DFT results

aqueous cleavage of the Sn-O bond of Sn(OH)3-OSn(OH)2CH3 (a cluster model of a tin-oxo resist) by acid hydrolysis with H3O⁺, 3 further explicit waters, etchant at 1 mol/L, hydrolysis by ωB97M-V/SMD//B3LYP-D4 (remark: this method missed its lab check; includes the metal's uptake of water; the metal may hold too few waters; forms with a further bridge, which can be much lower, were left out) → relative electronic energy of the Sn–O cleavage transition state (separated reactants as zero) -114.9 kJ mol⁻¹